Simulation summary

| Formula | Case | Method | Remark | Result |
|---|---|---|---|---|
| Si–N bond cleavage in SiF3-NHSiH3 (silicon nitride cluster model) via acid hydrolysis with aqueous H3O⁺ | associative pathway, 6 additional explicit waters, etchant concentration 1 mol/L | r2SCAN-D4/SMD//B3LYP-D4 | this method missed its lab check; the change with temperature is unreliable; ωB97M-V's Si-N barriers are far below those from measured etch rates | log10 k (Eyring, per bond, k in s⁻¹, 80 °C, 1 M etchant) 6.4; log10 k (Eyring, per bond, k in s⁻¹, 160 °C, 1 M etchant) 5.9 |
| α-cristobalite SiO2(101) with 4.9 OCH3 per nm² | surface C atom (bonded to 2 H and O, and to O of the adsorbate; 0.1 Å below the adsorbate-free surface's top heavy atom) beside reacted atomic O (turned into OH (with H from the slab, on C)), coverage 0.61 per nm² | r2SCAN+rVV10 | other products may be lower | smallest bonded C–H distance 1.09 angstrom; distance from C to its farthest bonded H neighbor 1.10 angstrom; bond distance R(C–O) 1.43 angstrom; carbon–oxygen bond distance to the adsorbate 1.38 angstrom |